First-principles data

Within one-shot HSE06 on r²SCAN+rVV10 orbitals and geometries, a free-standing Hf0.5Zr0.5O2 slab (parent phase: monoclinic P21/c, orientation: (-111), cation layers: 2) (4 H2O adsorbed on each side of the slab per 44 Å² cell, alternating Hf and Zr cation planes) (remark: the same calculation in r2SCAN+rVV10 missed its lab check) is found to have a surface energy (mean of both faces, relative to the crystal and free H2O at 0 K) of -0.30 J m⁻² and a [E(slab + n H2O) − E(bare slab) − n E(H2O)]/n of -0.926 eV. Within one-shot HSE06 on r²SCAN+rVV10 orbitals and geometries, a free-standing (101) film of 6 cation layers cut from rutile (P42/mnm) TiO2 (2×1 cell, with 2 HCl taken up on each face per 50 Å² cell) (remark: not checked against measurements) is found to have a surface energy (mean of both faces, relative to the crystal and free HCl at 0 K) of 0.20 J m⁻² and a [E(slab + n HCl) − E(bare slab) − n E(HCl)]/n of -1.410 eV. a free-standing HfO2 slab (parent phase: monoclinic P21/c, orientation: (111), cation layers: 5) (each surface carrying 1 added H2O per 49 Å²) was studied in one-shot HSE06 on r²SCAN+rVV10 orbitals and geometries (remark: the same calculation in r2SCAN+rVV10 missed its lab check), where its surface energy (mean of both faces, relative to the crystal and free H2O at 0 K) equals 0.84 J m⁻² and its [E(slab + n H2O) − E(bare slab) − n E(H2O)]/n equals -1.562 eV. Within LDA on r²SCAN+rVV10 geometries, a freestanding (112)-oriented tetragonal ZrO2 (P42/nmc) thin film with a thickness of 8 cation layers (planes indexed in a 3.6 Å × 3.6 Å × 5.2 Å cell, peroxide-type O adatom coverage of 3 per 37 Å² cell on each face) (remark: not checked against measurements) is found to have a surface energy (mean of both faces, relative to the crystal and free O2 at 0 K) of 1.71 J m⁻², an excess energy over the bulk monoclinic (P21/c) polymorph and free O2 molecules at 0 K of 549.3 meV per cation, a parent-crystal ΔE vs. bulk monoclinic (P21/c) of 54.7 meV per cation, an adsorption energy per O atom as peroxide, relative to the bare film and O2 (negative if favorable) of -0.064 eV and an abs. face-to-face vacuum-level offset of 0.00 eV. The (101) surface of PtSi (Pnma) (outer planes as cut: Si/Si/Si/Si at depths of 0.0/0.7/1.5/2.2 Å, axes: 5.7 × 3.6 × 6.0 Å) was studied in RPBE//rev-vdW-DF2 (remark: not checked against measurements), where its surface energy (at mid-range chemical potentials) equals 1.77 J m⁻². Within PBEsol on r²SCAN+rVV10 geometries, an unsupported (0001) slab of corundum-type α-Al2O3 (space group R-3c) containing 8 cation layers (indexing cell 4.8 Å × 4.8 Å × 13.0 Å, H2O uptake of 3 per 20 Å² per side) (remark: the same calculation in r2SCAN+rVV10 missed its lab check) is found to have a surface energy (mean of both faces, relative to the crystal and free H2O at 0 K) of -0.73 J m⁻² and a [E(slab + n H2O) − E(bare slab) − n E(H2O)]/n of -1.048 eV. a free-standing (100) film of 6 cation layers cut from β (C2/m) Ga2O3 (indexed on a 12.2 × 3.0 × 5.8 Å cell, 2×1 cell, with 1 × (O replaced by 2 Cl) on each face per 35 Å² cell) was studied in LDA on r²SCAN+rVV10 geometries (remark: not checked against measurements), where its surface energy (mean of both faces, relative to the crystal and free HCl and H2O at 0 K) equals 0.47 J m⁻², its energy relative to the bulk β (C2/m) phase and free HCl and H2O at 0 K equals 86.6 meV per cation, its ΔE_rxn per O exchanged for 2 Cl (clean-slab reference, HCl consumed, H2O formed, negative if favored) equals -0.669 eV and its abs. face-to-face vacuum-level offset equals 0.00 eV. a free-standing (01-11) film of 4 cation layers cut from hexagonal (P-3m1) La2O3 (indexed with a = 3.9 Å, b = 3.9 Å, c = 6.1 Å, no adsorbates) was studied in r²SCAN+rVV10 (remark: not checked against measurements), where its surface energy (mean of both faces) equals 0.93 J m⁻², its energy relative to the bulk hexagonal (P-3m1) phase equals 395.6 meV per cation and its abs. face-to-face vacuum-level offset equals 0.00 eV. The (111) surface of HfSi (Pnma) (outer planes as cut: Hf/Hf/Si/Hf at depths of 0.0/0.3/0.6/0.7 Å, axes: 6.9 × 3.8 × 5.2 Å) was studied in r²SCAN+rVV10//rev-vdW-DF2 (remark: not checked against measurements), where its surface energy (at mid-range chemical potentials) equals 2.93 J m⁻². Within PBEsol on r²SCAN+rVV10 geometries, a free-standing wurtzite (P6_3mc) GaN(10-10) slab with 6 cation layers (2×1 in-plane cell, uptake of 3 HF per face per 33 Å²) (remark: not checked against measurements) is found to have a surface energy (mean of both faces, relative to the crystal and free HF at 0 K) of -0.95 J m⁻², an energy above the bulk hexagonal wurtzite phase (P63mc) plus free HF at 0 K of -164.2 meV per cation and a [E(slab + n HF) − E(bare slab) − n E(HF)]/n of -1.874 eV. a free-standing (210) film of 11 cation layers cut from rock salt (Fm-3m) MgO (bare) was studied in LDA on r²SCAN+rVV10 geometries (remark: not checked against measurements), where its surface energy (mean of both faces) equals 1.94 J m⁻², its energy relative to the bulk rock salt (Fm-3m) phase equals 431.9 meV per cation and its abs. face-to-face vacuum-level offset equals 0.00 eV. The (132) surface plane of cubic Cu (#225) (vicinal to (111), no surface reconstruction) was studied in PBEsol (remark: not checked against measurements), where its surface energy equals 1.92 J m⁻². In experiments on Cu (Fm-3m), the mean surface energy is 1.72 J/m² (solid at melting point).